Formula & Method & Result \\
\hline
SrTiO$_{3}$(100)/ScPtSb(100) stack, coincidence cell 2 & r²SCAN+rVV10 & work of separation W$_{sep}$ 1.21 J/m²; minimum distance across the interface d$_{min}$ 2.07 Å; interface dipole barrier -0.465 eV \\
MgGeP$_{2}$(001)/SrTiO$_{3}$(110) interface, coincidence cell 4 & r²SCAN+rVV10 with HSE06 band edges & valence band step from SrTiO$_{3}$ to MgGeP$_{2}$ 2.69 eV; conduction band step from SrTiO$_{3}$ to MgGeP$_{2}$ 1.44 eV \\